{"compound": "baddeleyite-type hafnium oxide", "system": "cadmium substitutional on hafnium (Cd(Hf)), net spin 0 μB at charge 0 and 1 μB at charge -1", "method": "DD-r²SCAN", "remark": "a lower electronic state was found; one charge is never the lowest (negative U); from an extrapolated curve; such values missed their lab check", "relaxation energy (charge -1, from the geometry of charge 0) [eV]": 4.44}